Simulation summary

We ran GGA-PBE on tetragonal Sr2CuCoO6 (#123) (+2% uniaxial strain along [100]) and found that its calculated band gap is 0.00 eV.
We ran GGA-PBEsol on rhombohedral CdSnO3 (#155) (+1.5% biaxial strain in the (0001) plane) (remark: doubtful) and found that its hole mass (harmonic mean over directions) is 1.821 m_e.
We ran r²SCAN on tetragonal TaVIr2 (#123) and found that its density of states within about 0.2 eV of the Fermi level is 0.838 states/eV per atom and its mean Fermi velocity is 4.389 10⁵ m/s.
When tetragonal NaLaHf2O6 (#121) is calculated with r²SCAN, the volume is 13.2 Å³ per atom.
When tetragonal CdSnS2 (#123) is calculated with MACE-MPA-0 (machine-learned potential), the formation energy is -0.43 eV per atom.
When Ta2NbW2C5 (R-3m) (at 10 GPa) is calculated with LAK, the density of states within about 0.2 eV of the Fermi level is 0.288 states/eV per atom.
When rhombohedral ScSb3Se2Te4 (#160) is calculated with PBE+D3(BJ), the density is 6.202 g/cm³, the mean distance to the nearest neighbour is 2.899 Å, the lattice constant a is 4.139 Å, the lattice constant c is 58.40 Å and the mean distance from the Sc site to its 6 nearest neighbours is 2.921 Å.
We ran GFN1-xTB (tight binding) on TiSi3Ge4 (P-43m) (remark: doubtful: the gap is so narrow that the bands may be inverted) and found that its electron effective mass is 1.19 electron masses.